## CrZr4N5 [R-3m, #166], +3.6% [0001] uniaxial strain
PET-OMat-S (machine-learned potential) results
E(ε) − E(0): 11.95 meV atom⁻¹
applied uniaxial stress (σ > 0 for tension): 9.465 GPa

## Co3Ti3GeSi2 [P-6, #174], +3% [0001] uniaxial strain
SevenNet-0 (machine-learned potential) results
E(ε) − E(0): 4.233 meV atom⁻¹
applied uniaxial stress (σ > 0 for tension): 3.595 GPa